{"formula": "Na₃Sr₃GaP₄", "sg": "#186", "xc": "HSE06", "theoretical bandgap [eV]": 1.41}
{"formula": "Pr₃Pd₂Ge₃", "sg": "#63", "xc": "r2SCAN", "ΔH_f [eV/atom]": -0.97}
{"formula": "Ti₂Nb₃Mo₄", "sg": "#164", "case": "(011̄3) surface plane", "xc": "r2SCAN+rVV10", "E_surf [J m-2]": 3.03}
{"formula": "CuMg₂InSe₄", "sg": "#8", "xc": "r2SCAN+rVV10", "mass density [g cm⁻³]": 4.48, "signed distance to the hull of all other phases (positive above) [meV per atom]": 45, "cohesive energy E_c [eV/atom]": 3.61}
{"formula": "Ag₂NiMnO₄", "sg": "#10", "xc": "r2SCAN+U", "remark": "without LO-TO splitting", "ω_max(Γ) [cm^-1]": 639}
{"formula": "chalcopyrite magnesium germanium diarsenide", "xc": "Boltzmann equation in r2SCAN+rVV10", "off-diagonal fraction κ_OD/κ_L at room temperature (BTE, r2SCAN) [%]": 1.02, "max/min LTC anisotropy at room temperature (DFT-r2SCAN + BTE)": 1.11, "worst-direction phonon thermal conductivity k_ph at room temperature (Boltzmann transport, r2SCAN) [W/(m K)]": 14.26, "mean phonon Γ/ω at room temperature (r2SCAN BTE) [%]": 0.64, "average lattice thermal conductivity at room temperature (r2SCAN+rVV10) [W/(m K)]": 14.8}
{"formula": "Zr₂Zn", "sg": "#139", "case": "(213) surface plane", "xc": "r2SCAN+rVV10", "E_surf [J m-2]": 1.98}
{"formula": "Tl₂Cu₂SnTe₄", "sg": "#42", "xc": "HSE06, with r2SCAN's spin-orbit correction", "theoretical absorber energy bandgap (E_g) in the photodiode [eV]": 0.84}
{"formula": "BaGa₄O₇", "sg": "#15", "xc": "Boltzmann equation in r2SCAN", "off-diagonal fraction κ_OD/κ_L at room temperature (BTE, r2SCAN) [%]": 8.34, "max/min LTC anisotropy at room temperature (DFT-r2SCAN + BTE)": 1.67, "worst-direction phonon thermal conductivity k_ph at room temperature (Boltzmann transport, r2SCAN) [W/(m K)]": 3.70, "r2SCAN average phonon linewidth-to-frequency ratio at room temperature [%]": 1.9, "mean phonon thermal conductivity at room temperature calculated with the r2SCAN functional [W/(m K)]": 4.62}
{"formula": "Pd₆CuTe", "sg": "#225", "xc": "r2SCAN", "ΔH_f [eV/atom]": -0.12}
{"formula": "Nb₂NiAs", "sg": "#11", "xc": "r2SCAN", "shear modulus [GPa]": 94, "elastic modulus [GPa]": 246}
{"formula": "Pb₂Y₂O₇", "sg": "#227", "xc": "HSE06", "theoretical bandgap [eV]": 2.30}